{"compound": "B₆N₅Sb", "space_group": "P6̄2m", "method": "rev-vdW-DF2", "remark": "doubtful", "cell length c [angstrom]": 6.744}
{"compound": "AgCuAl₂", "space_group": "P4mm", "system": "-1.5% [100] uniaxial strain", "method": "DFT-PBEsol", "cell length c [angstrom]": 7.645, "crystal density [g/cm³]": 6.324, "average nearest-neighbour interatomic distance [angstrom]": 2.655, "shortest Ag nearest-neighbour distance [angstrom]": 2.757, "longest Ag bond length in the first coordination shell [angstrom]": 2.814, "strain averaged over the two transverse directions [%]": 0.554}
{"compound": "ZrVC2", "space_group": "R-3m", "system": "-1.2% uniaxial strain along [11-20]", "method": "DFT-PBE", "cell length c [angstrom]": 15.39, "crystal density [g/cm³]": 6.348, "average nearest-neighbour interatomic distance [angstrom]": 2.173, "shortest C nearest-neighbour distance [angstrom]": 2.133, "longest C bond length in the first coordination shell [angstrom]": 2.302, "strain averaged over the two transverse directions [%]": 0.270}
{"compound": "WMoO₆", "space_group": "I4/mmm", "system": "biaxially strained by -0.75% in the (100) plane", "method": "DFT-PBEsol", "cell length c [angstrom]": 15.10, "crystal density [g/cm³]": 5.741, "average nearest-neighbour interatomic distance [angstrom]": 1.876, "shortest W nearest-neighbour distance [angstrom]": 1.859, "longest W bond length in the first coordination shell [angstrom]": 1.911, "lattice strain Δd/d0 of the (100) planes [%]": 0.598}
{"compound": "AlBNAs", "space_group": "P6̄m2", "system": "-1% [112̄0] uniaxial strain", "method": "PBE+D3(BJ)", "cell length c [angstrom]": 6.485, "crystal density [g/cm³]": 3.554, "average nearest-neighbour interatomic distance [angstrom]": 1.873, "shortest B nearest-neighbour distance [angstrom]": 1.873, "longest B bond length in the first coordination shell [angstrom]": 1.879, "strain averaged over the two transverse directions [%]": 0.200}
{"compound": "Cs₄ZrSnI₁₂", "space_group": "R3̄m", "system": "biaxially strained by +0.75% in the (112̄0) plane", "method": "DFT-PBE", "cell length c [angstrom]": 41.90, "crystal density [g/cm³]": 4.275, "average nearest-neighbour interatomic distance [angstrom]": 3.196, "shortest Sn nearest-neighbour distance [angstrom]": 2.910, "longest Sn bond length in the first coordination shell [angstrom]": 2.914, "lattice strain Δd/d0 of the (112̄0) planes [%]": -0.487}
{"compound": "SnSi6C7", "space_group": "R3m", "system": "+1.5% uniaxial strain along [1-100]", "method": "DFT-PBEsol", "cell length c [angstrom]": 54.23, "crystal density [g/cm³]": 3.928, "average nearest-neighbour interatomic distance [angstrom]": 1.899, "shortest C nearest-neighbour distance [angstrom]": 1.844, "longest C bond length in the first coordination shell [angstrom]": 2.048, "strain averaged over the two transverse directions [%]": -0.234}
{"compound": "Pb₄SeTe₃", "space_group": "R3̄m", "system": "-3% [112̄0] uniaxial strain", "method": "DFT-PBE", "cell length c [angstrom]": 45.39, "crystal density [g/cm³]": 7.995, "average nearest-neighbour interatomic distance [angstrom]": 3.199, "shortest Pb nearest-neighbour distance [angstrom]": 3.113, "longest Pb bond length in the first coordination shell [angstrom]": 3.271, "strain averaged over the two transverse directions [%]": 0.952}
{"compound": "Fe₅Co₄Pd", "space_group": "P4/m", "system": "-2.4% [110] uniaxial strain", "method": "DFT-PBEsol", "cell length c [angstrom]": 2.754, "crystal density [g/cm³]": 9.052, "average nearest-neighbour interatomic distance [angstrom]": 2.416, "shortest Pd nearest-neighbour distance [angstrom]": 2.555, "longest Pd bond length in the first coordination shell [angstrom]": 2.991, "strain averaged over the two transverse directions [%]": 1.112}
{"compound": "GeSi3O8", "space_group": "P3", "system": "-1.5% uniaxial strain along [1-100]", "method": "DFT-PBEsol", "cell length c [angstrom]": 8.770, "crystal density [g/cm³]": 2.454, "average nearest-neighbour interatomic distance [angstrom]": 1.626, "shortest Ge nearest-neighbour distance [angstrom]": 1.719, "longest Ge bond length in the first coordination shell [angstrom]": 1.738}
{"compound": "ilmenite-type ZnGeO3", "space_group": "R-3", "system": "+0.5% biaxial strain in the (10-10) plane", "method": "DFT-PBE", "cell length c [angstrom]": 14.12, "crystal density [g/cm³]": 5.955, "average nearest-neighbour interatomic distance [angstrom]": 1.928, "shortest Zn nearest-neighbour distance [angstrom]": 2.015, "longest Zn bond length in the first coordination shell [angstrom]": 2.026, "lattice strain Δd/d0 of the (101̄0) planes [%]": -0.390, "experiment": "ZnGeO3 (ilmenite type, high-pressure phase, R-3): a = 4.957, c = 13.86 Å"}
{"compound": "Ba₄PdO₆", "space_group": "R3̄c", "system": "biaxially strained by +0.8% in the (101̄0) plane", "method": "DFT-r2SCAN", "cell length c [angstrom]": 12.81, "crystal density [g/cm³]": 6.452, "average nearest-neighbour interatomic distance [angstrom]": 2.314, "shortest Ba nearest-neighbour distance [angstrom]": 2.623, "longest Ba bond length in the first coordination shell [angstrom]": 2.924, "lattice strain Δd/d0 of the (101̄0) planes [%]": -0.660}